DFT results

r2SCAN+rVV10 gives C4H11NO6P2 (P-1, #2) a hole mass (at 7° from a) of 2.4 m_e, a hole mass (at 8° from the normal to the ab plane) of 2.8 m_e and a hole mass (at 6° from the normal to the ac plane) of 11 m_e.

r2SCAN+U+rVV10 predicts that Ti4K4OI12 (Cm, #8) has a hole mass (at 6° from c) of 4.2 m_e, a hole mass (at 6° from the normal to the bc plane) of 7.1 m_e and a hole mass (along b) of 13 m_e.

r2SCAN gives calcium palladium gold phosphide (Ca2PdAuP2) (P-6m2, #187) a mean Bader basin volume (Ca) of 13.5 Å³, a mean Bader basin volume (Pd) of 22.7 Å³, a mean Bader basin volume (Au) of 25.4 Å³ and a mean Bader basin volume (P) of 23.6 Å³.

r2SCAN+rVV10 gives Pt2Bi2Te (P21/m) a states at Fermi level with spin-orbit coupling of 0.52 per eV per atom.

r2SCAN+U gives lithium strontium manganese chloride (Li2SrMnCl6) (R3, #146) a hole mass (in the ab plane) of 11 m_e and a hole mass (along c) of 9.7 m_e.

r2SCAN gives tau-boride Ni21Ta2B6 a field gradient Vzz (Ta) of 0.00 ×10²¹ V/m², a field gradient Vzz (B) of 0.29 ×10²¹ V/m², a field gradient's asymmetry (B) of 0.00, a quadrupole coupling size (B) of 0.281 MHz and a highest NQR line (B) of 0.141 MHz.

r2SCAN+rVV10 gives tin telluride (SnTe5) (P2/m, #10) a unscreened plasma energy of free electrons of 4.33 eV, a least unscreened plasma energy over polarisations of 3.74 eV, a lowest plasmon of 16.80 eV, a plasmonic quality −ε1/ε2 at 633 nm of 0.37, a sunlight absorbed by an opaque piece of 30 % and a daylight through a 10 nm film of 12 %.

r2SCAN shifted to the HSE06 gap + SOC gives Li3PoO4H (P21/m, #11) an onset of direct absorption at 1 per μm of 4.63 eV, a calculated onset above band gap of 0.20 eV, an onset of direct absorption at 10 per μm of 4.77 eV, a direct absorption at 589 nm of 0.00 per μm and an efficiency of an ideal solar cell 0.5 μm thick by direct absorption of 0.0 %.

r2SCAN+rVV10 gives C4H12N2NiO6S2 (P21/c) an elastic constant (C46) of 4.8 GPa.

r2SCAN+rVV10 predicts that potassium plutonium aluminum antimonide (K2PuAl2Sb4) (C2/m, #12) has a mean Bader basin volume (K) of 22.8 Å³, a mean Bader basin volume (Pu) of 23.0 Å³, a mean Bader basin volume (Al) of 10.9 Å³ and a mean Bader basin volume (Sb) of 48.4 Å³.

r2SCAN gives MnPt5Sn (P4/mmm) a resistivity times mean free path along worst axis of 17.9 ×10⁻¹⁶ Ω m² and a spin polarisation of current of 34 %.

r2SCAN+U predicts that CuTlPO4 (C2/c, #15) has a field gradient Vzz (Tl) of -10.1 ×10²¹ V/m², a field gradient's asymmetry (Tl) of 0.58, a field gradient Vzz (Cu) of -8.89 ×10²¹ V/m², a field gradient's asymmetry (Cu) of 0.32, a quadrupole coupling size (Cu) of 47.3 MHz and a highest NQR line (Cu) of 24.0 MHz.

r2SCAN gives the Sr-Pd-Ag-Zn compound SrPdAgZn (R3m, #160) a resistivity times mean free path along worst axis of 24.5 ×10⁻¹⁶ Ω m².

r2SCAN gives yttrium sulfide (Y5S6) (C2/m, #12) a nearest neighbours (Y–S) of 2.74 Å.

r2SCAN gives Sr2PdSn2O8 (C2/m) a bulk over shear modulus of 2.51, a longitudinal sound speed of 5.51 km/s, a transverse sound speed of 2.81 km/s, a mean sound speed of 3.15 km/s, a Debye temperature of 385 K and a minimum lattice thermal conductivity of 1.0 W/(m K).

r2SCAN predicts that Hf8C4ON3 (R-3m) has a resistivity times mean free path along worst axis of 17.6 ×10⁻¹⁶ Ω m².

HSE06 gives InSbTe2 (R-3m) a calculated band gap of 0.0 eV.

r2SCAN gives Ti3Ir4Zn (Pmma) an electrons per atom (filled shells, Ti 3d) of 2.8, a band centre from the Fermi level (filled shells, Ti 3d) of -3.21 eV, an electrons per atom (filled shells, Ir 5d) of 8.1, a band centre from the Fermi level (filled shells, Ir 5d) of -3.63 eV, an electrons per atom (filled shells, Zn 3d) of 9.9 and a band centre from the Fermi level (filled shells, Zn 3d) of -7.57 eV.

r2SCAN predicts that orthorhombic Ba2SiO4 has a bulk over shear modulus of 2.13, a longitudinal sound speed of 4.89 km/s, a transverse sound speed of 2.63 km/s, a mean sound speed of 2.94 km/s, a Debye temperature of 347 K and a minimum lattice thermal conductivity of 0.89 W/(m K).

r2SCAN gives lithium gadolinium scandium fluoride (Li2GdScF8) (I-4, #82) a formation energy of -3.9 eV per atom.

r2SCAN+rVV10 predicts that ZnC4N2F18As2 (P21/c, #14) has a nearest neighbours (C–N) of 1.14 Å, a nearest neighbours (C–F) of 1.32 Å, a nearest neighbours (As–F) of 1.71 Å and a nearest neighbours (Zn–N) of 1.98 Å.

r2SCAN predicts that niobium phosphide (NbP) (I41md, #109) has a field gradient Vzz (Nb) of -1.88 ×10²¹ V/m², a field gradient's asymmetry (Nb) of 0.10, a quadrupole coupling size (Nb) of 14.5 MHz, a highest NQR line (Nb) of 2.42 MHz, a field gradient Vzz (P) of 1.17 ×10²¹ V/m² and a field gradient's asymmetry (P) of 0.35.

r2SCAN+rVV10 gives CuS2BrO8 (C2/m, #12) a volume of 15 Å³ per atom.

r2SCAN gives sodium bismuth sulfide (Na2BiS3) (P-1, #2) a formation energy of -0.9 eV per atom.

r2SCAN gives UPu6O12 (R-3) a formation energy of -3.6 eV per atom.

r2SCAN+rVV10 gives C17H13CoN2Se2 (P-1) a nearest neighbours (H–C) of 1.08 Å, a nearest neighbours (N–C) of 1.33 Å, a nearest neighbours (C–C) of 1.35 Å, a nearest neighbours (C–Se) of 1.89 Å and a nearest neighbours (Co–C) of 2.05 Å.

r2SCAN+U+rVV10 gives molybdenum iodide (MoI3) (P63/mcm, #193) a shear modulus of 6.3 GPa, a Young's modulus of 16.2 GPa, a Poisson ratio of 0.29, a density of 5.27 g/cm³, a hydrostatic bulk modulus of 12.1 GPa and a universal anisotropy index of 3.4.

r2SCAN shifted to the HSE06 gap gives rubidium nickel selenide (RbNi2Se3) (R-3m, #166) a refractive index at long wavelengths of 3.31, an electronic permittivity of 10.9, a refractive index at 589 nm of 3.71, a birefringence at long wavelengths of 1.120, a birefringence at 589 nm of 1.484 and an onset of direct absorption at 1 per μm of 1.10 eV.

r2SCAN gives Sc3ZnN (Cmcm) a states at the Fermi level per eV per atom of its element (Sc 3d) of 0.84, a states at the Fermi level per eV per atom of its element (Zn 3d) of 0.016 and a states at the Fermi level per eV per atom of its element (N 2p) of 0.040.

r2SCAN predicts that the Sr-Pd-Cu compound Sr2PdCu2 (C2/c, #15) has a nearest neighbours (Pd–Cu) of 2.61 Å and a nearest neighbours (Sr–Cu) of 3.04 Å.

r2SCAN gives barium zinc fluoride (BaZnF4) (Cmc21, #36) an elastic constant (C11) of 139 GPa, an elastic constant (C12) of 44.5 GPa, an elastic constant (C13) of 67.0 GPa, an elastic constant (C22) of 76.7 GPa, an elastic constant (C23) of 35.1 GPa and an elastic constant (C33) of 85.0 GPa.

HSE06 gives In2SiSe3 (P-1) a calculated band gap of 0.9 eV.